{"compound": "dimer-reconstructed Si(100)-(2×1) surface with each dimer atom capped by one F", "system": "etch step F2(g) → F (on a further Si and a further Si) + F (on its neighbour Si), with the surface's Si-Si parted (the first reaction of F2 near the Ge-Si dimer bond of (*Si)2(*SiF)GeF; Ge in place of the reacting Si atom), 1.18 nm² slab cell", "method": "RPBE//r2SCAN+rVV10", "remark": "not checked against measurements", "adsorption energy before reaction (negative if bound) [eV]": 0.25, "reaction energy (from the separated reactants to the product) [eV]": -4.88}
{"compound": "dimer-reconstructed Ge(100)-(2×1) surface with each dimer atom capped by one Cl", "system": "etch step (*Ge)2(*GeCl)GeCl + HCl(g) → (*Ge)2GeCl2 + *GeHCl (HCl breaking the Ge-Ge dimer bond), 1.28 nm² slab cell", "method": "r2SCAN+rVV10", "remark": "not checked against measurements", "adsorption energy before reaction (negative if bound) [eV]": -0.15, "reaction energy (from the separated reactants to the product) [eV]": 0.10}
{"compound": "H-terminated Si(001)-(2×1) except at the reaction site", "system": "reaction SiH3CH3(g) → SiH2CH3* + H* (dissociative adsorption; SiH2CH3 goes to the Ge atom and H to the Si atom) at the two atoms of one dimer (bare Si and bare Ge), in-plane supercell area 2.36 nm²", "method": "HSE06-D3(BJ)//r2SCAN+rVV10", "remark": "not checked against measurements", "adsorption energy before reaction (negative if bound) [eV]": -0.63, "reaction energy (from the separated reactants to the product) [eV]": -2.28}
{"compound": "hydroxylated rutile SnO2(110) with 4.7 terminal OH and 4.7 μ-OH per nm²", "system": "reaction O-H* + SnCl4 → O-SnCl3* + HCl (first ligand exchange), in-plane supercell area 1.29 nm²", "method": "rev-vdW-DF2//r2SCAN+rVV10", "remark": "not checked against measurements; sensitive to the slab's thickness", "adsorption energy before reaction (negative if bound) [eV]": -0.62, "reaction energy (from the separated reactants to the separated products) [eV]": 0.30, "reaction energy (from the separated reactants to the separated products, at the best site found) [eV]": 0.15, "reaction energy (from the separated reactants to the adsorbed products, before desorption) [eV]": -0.13, "desorption energy of the gaseous product [eV]": 0.43}
{"compound": "α-cristobalite SiO2(101) with 4.9 single Si-OH groups per nm²", "system": "reaction O-Hf(NEtMe)3* + H2 → O-HfH(NEtMe)2* + HNEtMe (co-reactant's ligand exchange; following O-H* + Hf(NEtMe)4 → O-Hf(NEtMe)3* + HNEtMe; the grafted Hf is bonded to one O and one OH of the surface), in-plane supercell area 1.63 nm²", "method": "ωB97M-V//r2SCAN+rVV10", "remark": "not checked against measurements", "adsorption energy before reaction (negative if bound) [eV]": -0.10, "reaction energy (from the separated reactants to the separated products) [eV]": 1.06, "reaction energy (from the separated reactants to the separated products, at the best site found) [eV]": 0.92, "reaction energy (from the separated reactants to the adsorbed products, before desorption) [eV]": 0.46, "desorption energy of the gaseous product [eV]": 0.60}
{"compound": "Ru(0001)-(2×2)-O surface (0.25 ML, hcp sites)", "system": "reaction Pt(MeCp)Me3 → Pt(MeCp)Me2* + Me* (dissociative adsorption), in-plane supercell area 1.01 nm²", "method": "rev-vdW-DF2//r2SCAN+rVV10", "remark": "not checked against measurements", "adsorption energy before reaction (negative if bound) [eV]": -1.01, "reaction energy (from the separated reactants to the product) [eV]": -0.87, "reaction energy (from the separated reactants to the product, at the best site found) [eV]": -1.67}
{"compound": "β-Si3N4(0001) with 6.0 NH2 and 6.0 NH per nm²", "system": "reaction Ru(chd)(CO)3 → Ru(chd)(CO)2* + CO (neutral ligand's displacement; chd = 1,3-cyclohexadiene), 1.50 nm² cell", "method": "r2SCAN+rVV10", "remark": "not checked against measurements", "adsorption energy before reaction (negative if bound) [eV]": -0.59, "reaction energy (from the separated reactants to the separated products) [eV]": 0.49, "reaction energy (from the separated reactants to the separated products, at the best site found) [eV]": 0.39, "reaction energy (from the separated reactants to the adsorbed products, before desorption) [eV]": 0.36, "desorption energy of the gaseous product [eV]": 0.13}
{"compound": "chlorinated m-HfO2(-111) with 9.2 Cl/nm²", "system": "ligand transfer Cl* + Al(CH3)3 → CH3* + AlCl(CH3)2, which hands CH3 to a top Hf atom (originally bonded to 4 O and 3 Cl), 1.31 nm² slab cell", "method": "ωB97M-V//r2SCAN+rVV10", "remark": "not checked against measurements; includes the strain of a crowded layer", "adsorption energy before reaction (negative if bound) [eV]": -0.65}
{"compound": "clean Si(001)-(2×1) with one subsurface Ga atom just below the reaction site", "system": "reaction SiH3CH3(g) → SiH2CH3* + H* (dissociative adsorption) at the two atoms of one dimer (bare Si and bare Si), in-plane supercell area 2.36 nm²", "method": "rev-vdW-DF2//r2SCAN+rVV10", "remark": "not checked against measurements", "adsorption energy before reaction (negative if bound) [eV]": -0.54, "reaction energy (from the separated reactants to the product) [eV]": -2.07}
{"compound": "clean GaAs(110)", "system": "etch step HCl(g) → Cl (on 1 Ga) + H (on 1 As) (HCl splitting its H-Cl bond, starting over Ga and As), A_cell = 1.35 nm²", "method": "RPBE//r2SCAN+rVV10", "remark": "not checked against measurements", "adsorption energy before reaction (negative if bound) [eV]": 0.10, "reaction energy (from the separated reactants to the product) [eV]": -0.73}
{"compound": "fluorinated monoclinic ZrO2(-111), with 18.0 F per nm²", "system": "ligand transfer F* + BCl3 → Cl* + BFCl2, which hands Cl to a top Zr atom (originally bonded to 5 F and 3 O; already with 2 Cl in place of as many F), 1.33 nm² cell", "method": "RPBE//r2SCAN+rVV10", "remark": "not checked against measurements; the starting surface has a lower form; the surface is metastable, as it has a lower form", "adsorption energy before reaction (negative if bound) [eV]": 0.37}
{"compound": "otherwise H-passivated 4H-SiC(0001) surface with bilayer-high steps", "system": "reaction SiCl2(g) → SiCl2* (addition to dangling bonds; one Si atom bonds to the bare site) at a bare C atom at a step's edge, co-adsorbed H on an adjacent C, slab supercell with 2.62 nm² surface area per side", "method": "r2SCAN+rVV10", "remark": "not checked against measurements", "adsorption energy before reaction (negative if bound) [eV]": -0.36, "reaction energy (from the separated reactants to the product) [eV]": -1.79}
{"compound": "hydroxylated (0001) surface of hexagonal La2O3 with 10.0 OH groups per nm²", "system": "reaction O-H* + Ta(NtBu)(NEt2)3 → O-Ta(NtBu)(NEt2)2* + HNEt2 (first ligand exchange), in-plane supercell area 1.20 nm²", "method": "RPBE//r2SCAN+rVV10", "remark": "not checked against measurements", "adsorption energy before reaction (negative if bound) [eV]": 2.02, "reaction energy (from the separated reactants to the separated products) [eV]": -0.18, "reaction energy (from the separated reactants to the separated products, at the best site found) [eV]": -0.28, "reaction energy (from the separated reactants to the adsorbed products, before desorption) [eV]": 1.89}
{"compound": "hydroxylated bixbyite Y2O3(111), with 3.1 bridging OH per nm²", "system": "reaction O-H* + HfCl4 → O-HfCl3* + HCl (first ligand exchange), 1.94 nm² cell", "method": "RPBE//r2SCAN+rVV10", "remark": "not checked against measurements", "adsorption energy before reaction (negative if bound) [eV]": -1.68}
{"compound": "fluorine-passivated α-Al2O3(0001) with 15.3 fluorine atoms per nm²", "system": "ligand transfer F* + HI → I* + HF, which hands I to a top Al atom (originally bonded to 3 O and 3 F), 1.37 nm² slab cell", "method": "HSE06-D3(BJ)//r2SCAN+rVV10", "remark": "not checked against measurements", "adsorption energy before reaction (negative if bound) [eV]": -0.24, "reaction energy (from the separated reactants to the separated products) [eV]": 1.54, "reaction energy (from the separated reactants to the adsorbed products, before desorption) [eV]": 1.43, "desorption energy of the gaseous product [eV]": 0.11}
{"compound": "clean Si(001)-(2×1) with one subsurface Sn atom just below the reaction site", "system": "reaction AsH3(g) → AsH2* + H* (dissociative adsorption) at the two atoms of one dimer (bare Si and bare Si), in-plane supercell area 2.36 nm²", "method": "HSE06-D3(BJ)//r2SCAN+rVV10", "remark": "not checked against measurements; the adsorbed state is at another site", "adsorption energy before reaction (negative if bound) [eV]": -1.21}